Calculated properties

P-3m1 Ag2BaS2(0001) on P-3m1 AgScSe2(0001), fit 2 | r2SCAN+rVV10 with HSE06 band edges | valence band step from AgScSe<sub>2</sub> to Ag<sub>2</sub>BaS<sub>2</sub>: -0.734 eV | conduction band step from AgScSe<sub>2</sub> to Ag<sub>2</sub>BaS<sub>2</sub>: -0.0980 eV
tin dioxide (110)/silver indium selenide (101) heterointerface | r2SCAN+rVV10 with HSE06 band edges | valence band step from AgInSe<sub>2</sub> to SnO<sub>2</sub>: -3.14 eV | conduction band step from AgInSe<sub>2</sub> to SnO<sub>2</sub>: -1.17 eV
Fm-3m LiF(100) on P42/nmc ZrO2(001), fit 2 | r2SCAN+rVV10 with HSE06 band edges | valence band step from ZrO<sub>2</sub> to LiF: -1.48 eV | conduction band step from ZrO<sub>2</sub> to LiF: 4.68 eV
Fd-3m Si(111) on I-42d AgGaSe2(110) | r2SCAN+rVV10 with HSE06 band edges | valence band step from AgGaSe<sub>2</sub> to Si: 0.581 eV | conduction band step from AgGaSe<sub>2</sub> to Si: 0.308 eV
Pbcn CaB2O4(101) on R-3c TeO3(11-20) | r2SCAN+rVV10 with HSE06 band edges | valence band step from TeO<sub>3</sub> to CaB<sub>2</sub>O<sub>4</sub>: 1.99 eV | conduction band step from TeO<sub>3</sub> to CaB<sub>2</sub>O<sub>4</sub>: 6.06 eV
KNdS<sub>2</sub>(0001)/rhombohedral alumina(0001) heterointerface | r2SCAN+rVV10 with HSE06 band edges (remark: 4f levels left out) | valence band step from Al<sub>2</sub>O<sub>3</sub> to KNdS<sub>2</sub>: 2.70 eV | conduction band step from Al<sub>2</sub>O<sub>3</sub> to KNdS<sub>2</sub>: -2.43 eV
zinc oxide (11-20)/cubic zinc sulfide (100) heterointerface | r2SCAN+rVV10 with HSE06 band edges | valence band step from ZnS to ZnO: -0.464 eV | conduction band step from ZnS to ZnO: -1.35 eV [experiment: the interface of ZnS with ZnO: valence band offset = 1.7 eV (ZnS's edge is the higher, film, 298 K, UPS), conduction band offset = 2.15 eV (ZnS's edge is the higher, film, derived from measured valence band offset and bandgap difference, UPS plus bandgaps)]
zinc gallate (111)/yttrium phosphate (110) heterointerface | r2SCAN+rVV10 with HSE06 band edges | valence band step from YPO<sub>4</sub> to ZnGa<sub>2</sub>O<sub>4</sub>: 1.38 eV | conduction band step from YPO<sub>4</sub> to ZnGa<sub>2</sub>O<sub>4</sub>: -2.08 eV
zinc metasilicate (100)/magnesium fluoride (101) heterointerface | r2SCAN+rVV10 with HSE06 band edges | valence band step from MgF<sub>2</sub> to ZnSiO<sub>3</sub>: 1.48 eV | conduction band step from MgF<sub>2</sub> to ZnSiO<sub>3</sub>: -2.61 eV
chromium sulfide bromide (001)/barium stannate (110) heterointerface | r2SCAN+rVV10 with HSE06 band edges | valence band step from BaSnO<sub>3</sub> to CrSBr: 0.729 eV | conduction band step from BaSnO<sub>3</sub> to CrSBr: -0.122 eV
Si<sub>3</sub>Ge(110) [diamond structure (100)]/strontium oxide (100) heterointerface | r2SCAN+rVV10 with HSE06 band edges | valence band step from SrO to Si<sub>3</sub>Ge: 3.00 eV | conduction band step from SrO to Si<sub>3</sub>Ge: -0.947 eV
P42/mnm SnO2(110) on P63mc GaN(10-10) | r2SCAN+rVV10 with HSE06 band edges | valence band step from GaN to SnO<sub>2</sub>: -1.57 eV | conduction band step from GaN to SnO<sub>2</sub>: -1.92 eV
Rb<sub>2</sub>P<sub>3</sub>(111)/silicon carbide (110) [F-43m] heterointerface | r2SCAN+rVV10 with HSE06 band edges | valence band step from SiC to Rb<sub>2</sub>P<sub>3</sub>: 1.65 eV | conduction band step from SiC to Rb<sub>2</sub>P<sub>3</sub>: 0.780 eV
R-3m RbPrSe2(0001) on Fd-3m Si(111), fit 2 | r2SCAN+rVV10 with HSE06 band edges (remark: 4f levels left out) | valence band step from Si to RbPrSe<sub>2</sub>: 0.411 eV | conduction band step from Si to RbPrSe<sub>2</sub>: 1.81 eV
Ag<sub>2</sub>BaS<sub>2</sub>(10-11)/aluminum fluoride (11-20) heterointerface | r2SCAN+rVV10 with HSE06 band edges | valence band step from AlF<sub>3</sub> to Ag<sub>2</sub>BaS<sub>2</sub>: 6.65 eV | conduction band step from AlF<sub>3</sub> to Ag<sub>2</sub>BaS<sub>2</sub>: -2.11 eV
RbSmO<sub>2</sub>(0001)/hexagonal gallium nitride (10-10) heterointerface | r2SCAN+rVV10 with HSE06 band edges (remark: 4f levels left out) | valence band step from GaN to RbSmO<sub>2</sub>: 2.32 eV | conduction band step from GaN to RbSmO<sub>2</sub>: 4.01 eV